DFT results

arsenic trioxide [Pnn2]
functional: DFT (PBE)
D<sub>calc</sub>: 4.44 g/cm3
formation energy ΔE<sub>cp</sub> relative to the most competing phases: 171 meV per atom
atomisation energy per atom: 4.09 eV/atom
lab value: As2O3 (arsenolite, Fd-3m): density 3.87 g/cm³ (298 K, X-ray density); As2O3 (phase not stated): cohesive energy 4.16 eV per atom (heats of formation)

In<sub>2</sub>Zn<sub>2</sub>CuLi<sub>3</sub> [I-4m2]
functional: r2SCAN meta-GGA
D<sub>calc</sub>: 5.77 g/cm3
formation energy ΔE<sub>cp</sub> relative to the most competing phases: 119 meV per atom
atomisation energy per atom: 2.21 eV/atom
N(E<sub>F</sub>): 0.22 per eV per atom

Cr2F5 [C2/m]
functional: DFT (PBE)
D<sub>calc</sub>: 3.22 g/cm3
formation energy ΔE<sub>cp</sub> relative to the most competing phases: 60 meV per atom
atomisation energy per atom: 4.47 eV/atom

Cr<sub>2</sub>PrB<sub>6</sub> [Immm]
functional: DFT (PBE)
D<sub>calc</sub>: 5.99 g/cm3
N(E<sub>F</sub>): 0.48 per eV per atom

BiCaCs [Pnma]
functional: r2SCAN+rVV10
D<sub>calc</sub>: 5.17 g/cm3
formation energy ΔE<sub>cp</sub> relative to the most competing phases: 52 meV per atom
atomisation energy per atom: 2.72 eV/atom

CuEuP [P6<sub>3</sub>/mmc]
functional: r2SCAN meta-GGA
D<sub>calc</sub>: 7.03 g/cm3
formation energy ΔE<sub>cp</sub> relative to the most competing phases: -106 meV per atom
atomisation energy per atom: 4.18 eV/atom
N(E<sub>F</sub>): 0.42 per eV per atom

Li5Al2Mo3O10 [Cmc21]
functional: r2SCAN+U
D<sub>calc</sub>: 4.82 g/cm3
formation energy ΔE<sub>cp</sub> relative to the most competing phases: 52 meV per atom

SnAlLi [P6<sub>3</sub>mc]
functional: DFT (PBE)
D<sub>calc</sub>: 3.89 g/cm3
formation energy ΔE<sub>cp</sub> relative to the most competing phases: 46 meV per atom
atomisation energy per atom: 2.91 eV/atom
N(E<sub>F</sub>): 0.08 per eV per atom